DFT-PBEsol gives a (11-20) film of ordered GaAs₀.₅Sb₀.₅ (approximately 8 Å thick, {110} in cubic notation, with nitrogen replacing the outermost arsenic) an ionization energy of 4.64 eV.

WC predicts that the (11-20) surface of InGaAsSb (R3m) (8.5 Å film) has an ionization energy of 4.68 eV.

DFT-r2SCAN predicts that the (001) surface of NaH (Fm-3m) (7.2 Å film) has an ionization energy of 4.39 eV.

DFT-PBEsol gives the (112̄0) rhombohedral N2 Sn1 Zn1 surface (R3m, no. 160) (5.1 Å slab) an ionization energy of 5.09 eV.

PBE0@PBE gives the (001) monoclinic ordered Ge₀.₅Si₀.₅O₂ surface (P2₁, no. 4) (7.1 Å slab) an ionization energy of 9.91 eV.

DFT-r2SCAN gives the (100) orthorhombic K1 Rb1 S3 surface (Cmc2₁, no. 36) (7.4 Å slab) an ionization energy of 4.71 eV.

DFT-PBE gives the (311) surface plane of strontiofluorite (SrF₂) (10.6 Å slab) an ionization energy of 6.92 eV. Experiment gives SrF2 (Fm-3m) an ionisation energy of 10.96 eV (printed as work function, counted from valence band top).

DFT-PBEsol gives the (110) cubic Cl2 Pb1 surface (Fm3̄m, no. 225) (4.9 Å slab) an ionization energy of 6.82 eV.

DFT (LDA) predicts that the (010) surface of Sb4S3Te3 (C2/m) (4.1 Å film) has an ionization energy of 5.08 eV.

DFT-PBEsol predicts that the (100) surface of monoclinic InGaO3 (C2/m) (19.1 Å film) has an ionization energy of 6.69 eV.

r2SCAN+D3(BJ) predicts that a sheet of trigonal Mo1 S1 Se1 (P3m1, no. 156) (2-layer) has an ionization energy of 5.99 eV.

revPBE predicts that the (001) β-Ga₂O₃ surface (C2/m, no. 12) (11.3 Å slab) has an ionization energy of 6.72 eV.

DFT-HSE06 predicts that the (010) monoclinic N2 O1 Si1 Ti1 surface (Cc, no. 9) (11.6 Å slab) has an ionization energy of 5.94 eV.

DFT-PBE gives the (100) t-HfO₂ surface (5.3 Å slab) an ionization energy of 4.53 eV.

HSE06@PBE predicts that a sheet of rhombohedral B2 Hg3 O6 (R3̄c, no. 167) (1 monolayer) has an ionization energy of 7.85 eV.

DFT (LDA) predicts that a sheet of monoclinic Bi1 S3 Sb1 (P2₁/m, no. 11) (3-layer) has an ionization energy of 6.00 eV.